{"formula": "gaseous BOF2", "case": "name: difluorooxoboron", "xc": "ωB97X-D3(BJ)", "vibrational zero-point energy [eV]": 0.327}
{"formula": "gaseous SiMe(OEt)3⁺", "case": "doublet, cation of: triethoxy(methyl)silane", "xc": "ωB97X-D3(BJ)", "vibrational zero-point energy [eV]": 6.774}
{"formula": "gaseous SiHFBr⁺", "case": "singlet, cation of: bromofluorosilyl radical", "xc": "ωB97X-D3(BJ)", "vibrational zero-point energy [eV]": 0.344}
{"formula": "gaseous WF6(SMe2)⁺", "case": "doublet, in loosely held pieces, cation of: (dimethyl sulfide)hexafluorotungsten", "xc": "ωB97X-D3(BJ)", "vibrational zero-point energy [eV]": 2.468}
{"formula": "gaseous Ir(chd)", "case": "name: (1,3-cyclohexadiene)iridium", "xc": "ωB97X-D3(BJ)", "vibrational zero-point energy [eV]": 3.411}
{"formula": "gaseous CrH2", "case": "name: chromium dihydride", "xc": "ωB97X-D3(BJ)", "vibrational zero-point energy [eV]": 0.249}
{"formula": "gaseous AlHF2⁻", "case": "doublet, anion of: difluorohydridoaluminium", "xc": "ωB97X-D3(BJ)", "vibrational zero-point energy [eV]": 0.279}
{"formula": "gaseous Hf(NMe2)2(OiPr)⁺", "case": "singlet, cation of: bis(dimethylamido)(isopropoxo)hafnium", "xc": "ωB97X-D3(BJ)", "vibrational zero-point energy [eV]": 7.185}
{"formula": "gaseous HfCl3(StBu)⁻", "case": "doublet, anion of: (tert-butanethiolato)trichlorohafnium", "xc": "ωB97X-D3(BJ)", "vibrational zero-point energy [eV]": 3.455}
{"formula": "gaseous OsO2Cl", "case": "name: chlorodioxoosmium", "xc": "ωB97X-D3(BJ)", "vibrational zero-point energy [eV]": 0.199}
{"formula": "gaseous Hf(NMe2)3(OiPr)⁻", "case": "doublet, anion of: tris(dimethylamido)(isopropoxo)hafnium", "xc": "ωB97X-D3(BJ)", "remark": "the ion is at best metastable", "vibrational zero-point energy [eV]": 9.277}
{"formula": "gaseous ScCl2(NEtMe)⁻", "case": "doublet, anion of: dichloro(ethylmethylamido)scandium", "xc": "ωB97X-D3(BJ)", "vibrational zero-point energy [eV]": 3.025}
{"formula": "gaseous InMe3(py)", "case": "name: trimethyl(pyridine)indium", "xc": "ωB97X-D3(BJ)", "vibrational zero-point energy [eV]": 5.376}
{"formula": "gaseous HfCl2⁺", "case": "doublet, cation of: hafnium dichloride", "xc": "ωB97X-D3(BJ)", "vibrational zero-point energy [eV]": 0.062}
{"formula": "gaseous Rh(CO)(PMe3)⁻", "case": "singlet, anion of: carbonyl(trimethylphosphine)rhodium", "xc": "ωB97X-D3(BJ)", "vibrational zero-point energy [eV]": 3.307}
{"formula": "gaseous ZnCp⁻", "case": "singlet, anion of: (cyclopentadienyl)zinc", "xc": "ωB97X-D3(BJ)", "vibrational zero-point energy [eV]": 2.227}
{"formula": "gaseous MnF3⁺", "case": "quartet, cation of: manganese trifluoride", "xc": "ωB97X-D3(BJ)", "vibrational zero-point energy [eV]": 0.193}
{"formula": "gaseous MoCpMe2", "case": "name: (cyclopentadienyl)dimethylmolybdenum", "xc": "ωB97X-D3(BJ)", "remark": "a ground state's spin is unsure", "vibrational zero-point energy [eV]": 4.219}
{"formula": "gaseous SbOBr2", "case": "name: dibromooxoantimony", "xc": "ωB97X-D3(BJ)", "vibrational zero-point energy [eV]": 0.092}
{"formula": "gaseous SbOCl", "case": "name: chlorooxoantimony", "xc": "ωB97X-D3(BJ)", "vibrational zero-point energy [eV]": 0.094}
{"formula": "gaseous 2-C4F8", "case": "name: (E)-octafluoro-2-butene", "xc": "ωB97X-D3(BJ)", "vibrational zero-point energy [eV]": 1.289}
{"formula": "gaseous SnCl3(NHtBu)⁻", "case": "doublet, anion of: (tert-butylamido)trichlorotin", "xc": "ωB97X-D3(BJ)", "vibrational zero-point energy [eV]": 3.845}
{"formula": "gaseous ZnFBr", "case": "name: bromofluorozinc", "xc": "ωB97X-D3(BJ)", "vibrational zero-point energy [eV]": 0.078}
{"formula": "gaseous SiF2(SH)", "case": "name: difluoro(sulfanyl)silicon", "xc": "ωB97X-D3(BJ)", "vibrational zero-point energy [eV]": 0.422, "ω_min (harmonic) [cm⁻¹]": 159, "largest harmonic wavenumber [cm⁻¹]": 2749}